When Mg$_{4}$GaNbO$_{8}$ (F$\bar{4}$3m) is calculated with r²SCAN (remark: doubtful), the effective mass of electrons is 2.98 m0.